{"compound": "Ge3PdPt5", "space_group": "Amm2, orthorhombic", "method": "HSE06", "electronic density of states near the Fermi level (within about 0.2 eV) [states/eV per atom]": 0.162}
{"compound": "CaCd12Gd3", "space_group": "P-6m2, hexagonal", "method": "r²SCAN", "atomic volume [Å³ per atom]": 23.8}
{"compound": "PtRh2Y3", "space_group": "P4/mmm, tetragonal", "method": "PET-OMAD-S (machine-learned potential)", "remark": "without LO-TO splitting", "highest Γ-point phonon frequency [1/cm]": 192}
{"compound": "AlGd2GeNi8", "space_group": "Immm, orthorhombic", "method": "PBEsol", "magnetic moment [μB per atom]": 1.18}